{"compound": "neodymium tungsten oxide (Nd6WO12)", "space_group": "R-3", "method": "r2SCAN shifted to the HSE06 gap", "ordinary index no at 589 nm (E ⊥ c)": 2.11, "nc(589 nm)": 2.07}
{"compound": "C8H12ClN3O3S", "space_group": "P21", "method": "r2SCAN+rVV10 shifted to the HSE06 gap", "n at 589 nm along the indicatrix axis 11° from the crystallographic c axis": 1.76, "refractive index along the b axis at 589 nm": 1.77, "real part of the refractive index at 589 nm with the electric field 14° off the a axis": 1.79}
{"compound": "ScGeNbO6", "space_group": "P42nm", "method": "r2SCAN shifted to the HSE06 gap", "ordinary index no at 589 nm (E ⊥ c)": 2.15, "nc(589 nm)": 2.26}
{"compound": "manganese thorium telluride (MnThTe3)", "space_group": "Cmcm", "method": "r2SCAN+rVV10 shifted to the HSE06 gap", "refractive index along the a axis at 589 nm": 4.41, "refractive index along the b axis at 589 nm": 4.40, "nc(589 nm)": 4.45}
{"compound": "sodium zinc indium fluoride (Na2ZnInF8)", "space_group": "P2/m", "method": "r2SCAN shifted to the HSE06 gap", "real part of the refractive index at 589 nm with the electric field 39° off the a axis": 1.95, "refractive index along the b axis at 589 nm": 2.21, "n at 589 nm along the indicatrix axis 41° from the crystallographic c axis": 2.25}
{"compound": "Zr2I3Cl3", "space_group": "Amm2", "method": "r2SCAN+rVV10 shifted to the HSE06 gap", "refractive index along the a axis at 589 nm": 0.59, "refractive index along the b axis at 589 nm": 2.22, "nc(589 nm)": 2.16}
{"compound": "CaNp(PO4)2", "space_group": "C2", "method": "r2SCAN shifted to the HSE06 gap", "real part of the refractive index at 589 nm with the electric field 4° off the a axis": 1.76, "refractive index n for 589 nm light polarised nearly perpendicular to (010)": 1.80, "nc(589 nm)": 1.82}
{"compound": "potassium titanium bromide (K3TiBr7)", "space_group": "Cm", "method": "r2SCAN+rVV10 shifted to the HSE06 gap", "n at 589 nm along the indicatrix axis 30° from the crystallographic c axis": 2.08, "refractive index along the b axis at 589 nm": 2.16, "real part of the refractive index at 589 nm with the electric field 42° off the a axis": 3.21}
{"compound": "cobalt titanium iodide (CoTiI6)", "space_group": "C2/m", "method": "r2SCAN+U+rVV10 shifted to the HSE06 gap", "refractive index along the b axis at 589 nm": 3.21, "real part of the refractive index at 589 nm with the electric field 6° off the a axis": 3.25, "refractive index at 589 nm for light polarized nearly perpendicular to the ab plane": 4.32}
{"compound": "C3H10Cl2N2Pd", "space_group": "Pbcm", "method": "r2SCAN+rVV10 shifted to the HSE06 gap", "refractive index along the a axis at 589 nm": 1.84, "refractive index along the b axis at 589 nm": 1.71, "nc(589 nm)": 1.84}
{"compound": "RbAgCeF6", "space_group": "P312", "method": "r2SCAN shifted to the HSE06 gap", "ordinary index no at 589 nm (E ⊥ c)": 1.56, "nc(589 nm)": 1.47}
{"compound": "strontium bismuth iodide (Sr4BiI5)", "space_group": "C2/m", "method": "r2SCAN+rVV10 shifted to the HSE06 gap", "n at 589 nm along the indicatrix axis 43° from the crystallographic c axis": 2.25, "real part of the refractive index at 589 nm with the electric field 27° off the a axis": 2.28, "refractive index along the b axis at 589 nm": 2.45}
{"compound": "thallium uranium selenide (Tl4USe4)", "space_group": "C2/m", "method": "r2SCAN+rVV10 shifted to the HSE06 gap", "real part of the refractive index at 589 nm with the electric field 10° off the a axis": 3.08, "refractive index along the b axis at 589 nm": 3.10, "refractive index at 589 nm for light polarized nearly perpendicular to the ab plane": 3.13}
{"compound": "Ca2AuN", "space_group": "R3m", "method": "r2SCAN shifted to the HSE06 gap", "ordinary index no at 589 nm (E ⊥ c)": 3.77, "nc(589 nm)": 4.03}
{"compound": "strontium calcium vanadium oxide (SrCa2V2O8)", "space_group": "R-3", "method": "r2SCAN shifted to the HSE06 gap", "ordinary index no at 589 nm (E ⊥ c)": 2.01, "nc(589 nm)": 2.04}
{"compound": "Ga6GeTe10", "space_group": "C2", "method": "r2SCAN+rVV10 shifted to the HSE06 gap", "real part of the refractive index at 589 nm with the electric field 39° off the a axis": 3.71, "n at 589 nm along the indicatrix axis 39° from the crystallographic c axis": 3.79, "refractive index along the b axis at 589 nm": 3.81}
{"compound": "TeSe3O", "space_group": "P1", "method": "r2SCAN+rVV10 shifted to the HSE06 gap", "real part of the refractive index at 589 nm with the electric field 28° off the a axis": 3.09, "n at 589 nm along the indicatrix axis 23° from the crystallographic c axis": 3.34, "refractive index at 589 nm in a direction 24° from the b axis": 3.57}
{"compound": "PuPS4", "space_group": "P-1", "method": "r2SCAN+rVV10 shifted to the HSE06 gap", "n at 589 nm along the indicatrix axis 17° from the crystallographic c axis": 2.23, "refractive index at 589 nm in a direction 13° from the b axis": 2.36, "RI at 589 nm (almost normal to the bc plane)": 2.44}
{"compound": "strontium calcium lead chloride (SrCaPb2Cl8)", "space_group": "P2/m", "method": "r2SCAN shifted to the HSE06 gap+SOC", "n at 589 nm along the indicatrix axis 30° from the crystallographic c axis": 1.88, "real part of the refractive index at 589 nm with the electric field 30° off the a axis": 1.92, "refractive index along the b axis at 589 nm": 1.94}
{"compound": "CoSn2O5", "space_group": "Cmcm", "method": "r2SCAN+U shifted to the HSE06 gap", "refractive index along the a axis at 589 nm": 1.93, "refractive index along the b axis at 589 nm": 1.99, "nc(589 nm)": 1.99}
{"compound": "Ba4BiAsBr2", "space_group": "P2/m", "method": "r2SCAN shifted to the HSE06 gap+SOC", "refractive index along the b axis at 589 nm": 2.61, "nc(589 nm)": 2.73, "refractive index at 589 nm normal to the bc plane": 2.84}
{"compound": "AgNbTeO6", "space_group": "P-31c", "method": "r2SCAN shifted to the HSE06 gap", "ordinary index no at 589 nm (E ⊥ c)": 2.31, "nc(589 nm)": 2.09}
{"compound": "yttrium scandium indium selenide (YSc2In3Se6)", "space_group": "C2/m", "method": "r2SCAN+rVV10 shifted to the HSE06 gap", "refractive index along the a axis at 589 nm": 3.59, "refractive index along the b axis at 589 nm": 3.60, "refractive index n for 589 nm light polarised normal to (001)": 4.19}
{"compound": "K2As2P", "space_group": "Fmmm", "method": "r2SCAN+rVV10 shifted to the HSE06 gap", "refractive index along the a axis at 589 nm": 2.70, "refractive index along the b axis at 589 nm": 1.98, "nc(589 nm)": 1.99}
{"compound": "TlS2O6F2", "space_group": "P-3", "method": "r2SCAN+rVV10 shifted to the HSE06 gap", "ordinary index no at 589 nm (E ⊥ c)": 1.86, "nc(589 nm)": 1.67}
{"compound": "calcium bismuth sulfide (CaBi2S4)", "space_group": "Pnma", "method": "r2SCAN shifted to the HSE06 gap+SOC", "refractive index along the a axis at 589 nm": 3.87, "refractive index along the b axis at 589 nm": 3.70, "nc(589 nm)": 3.67}
{"compound": "rhombohedral Ba2BiTaO6", "method": "r2SCAN shifted to the HSE06 gap+SOC", "ordinary index no at 589 nm (E ⊥ c)": 2.35, "nc(589 nm)": 2.33}
{"compound": "CsRb2InI4", "space_group": "P2/m", "method": "r2SCAN+rVV10 shifted to the HSE06 gap", "refractive index at 589 nm for light polarized nearly perpendicular to the ab plane": 1.94, "refractive index along the b axis at 589 nm": 1.95, "real part of the refractive index at 589 nm with the electric field 8° off the a axis": 1.95}
{"compound": "Ag2HgSiS4", "space_group": "I-42m", "method": "r2SCAN shifted to the HSE06 gap", "ordinary index no at 589 nm (E ⊥ c)": 2.77, "nc(589 nm)": 2.81}
{"compound": "indium plutonium bromide (InPuBr4)", "space_group": "C2/c", "method": "r2SCAN+rVV10 shifted to the HSE06 gap", "n at 589 nm along the indicatrix axis 55° from the crystallographic c axis": 2.01, "refractive index along the b axis at 589 nm": 2.04, "real part of the refractive index at 589 nm with the electric field 18° off the a axis": 2.07}
{"compound": "RbNaFe2Cl8", "space_group": "C2/m", "method": "r2SCAN+U+rVV10 shifted to the HSE06 gap", "refractive index along the a axis at 589 nm": 1.74, "refractive index along the b axis at 589 nm": 1.75, "refractive index n for 589 nm light polarised normal to (001)": 1.79}
{"compound": "Hf2ON2", "space_group": "P21/c", "method": "r2SCAN shifted to the HSE06 gap", "real part of the refractive index at 589 nm with the electric field 6° off the a axis": 2.64, "refractive index along the b axis at 589 nm": 2.76, "refractive index at 589 nm for light polarized nearly perpendicular to the ab plane": 2.78}